Simulation summary

| Formula | Symmetry | Functional | Electron effective mass [mₑ] | measured |
|---|---|---|---|---|
| α-Al2O3 | R-3c | DFT (r2SCAN) | 0.40 | - |
| BaO | Cmcm | DFT (r2SCAN) | 0.59 | BaO (phase not stated): electron mass = 0.59 m_e (600 K, Hall mobility) |
| Cu3RbS2 | #12 | r2SCAN+rVV10 | 0.31 | - |
| ScCoTe | #216 | r2SCAN+rVV10 | 1.05 | - |
| MgMn2As2 | P-3m1 | DFT (r2SCAN) | 1.21 | - |
| Cd7Se6Cl2 | #115 | r2SCAN+rVV10 | 0.14 | - |
| rhombohedral LaFeO3 | R-3c | r2SCAN+U | 17.45 | - |
| SrCu2GeSe4 | Ama2 | DFT (r2SCAN) | 0.58 | - |
| Mg5SrSbAs3 | #156 | r2SCAN+rVV10 | 0.38 | - |
| ScAlSe3 | Ama2 | DFT (r2SCAN) | 0.95 | - |
| NeP2 | #194 | r2SCAN+D4 | 0.35 | - |
| molybdenum(VI) oxide (MoO3) | #107 | r2SCAN+D4 | 0.27 | - |
| MnSrBr4 | #10 | r2SCAN+U+rVV10 | 0.71 | - |
| GaInSrP2 | #186 | DFT (r2SCAN) | 0.17 | - |
| LiSbS2 | Cc | DFT (r2SCAN) | 0.33 | - |
| HfCu3LiTe4 | #215 | r2SCAN+rVV10 | 0.92 | - |
| WPbSr2O6 | #14 | DFT (r2SCAN) | 0.60 | - |
| AlSrSiH | #156 | DFT (r2SCAN) | 0.35 | - |
| GaCa2SbO6 | #14 | DFT (r2SCAN) | 0.47 | - |
| lead selenide (PbSe) | #63 | r2SCAN+rVV10 | 0.21 | PbSe (Fm-3m): electron mass = 0.3 m_e (density-of-states) |
| Ag3Na3P2 | #166 | r2SCAN+rVV10 | 0.20 | - |
| SnSr3S4 | #160 | DFT (r2SCAN) | 0.47 | - |
| In2Li2GeSe6 | #9 | r2SCAN+rVV10 | 0.35 | - |
| V3OBr6 | C2/m | r2SCAN+rVV10 | 32.15 | - |
| chalcopyrite InAlAs2 | I-42d | DFT (r2SCAN) | 0.09 | - |
| HgSe2C2N2 | #14 | r2SCAN+D4 | 1.36 | - |
| Tl3SbS4 | #2 | r2SCAN+rVV10 | 0.40 | - |
| Sn7HfBa8O24 | #123 | DFT (r2SCAN) | 0.24 | - |
| Th2N2Te | #139 | DFT (r2SCAN) | 0.80 | - |
| ScCuTe2 | #186 | DFT (PBE) | 0.76 | - |
| scandium oxychloride (ScOCl) | #166 | DFT (r2SCAN) | 1.65 | - |
| SnTl2As2Se6 | #147 | DFT (r2SCAN) | 0.40 | - |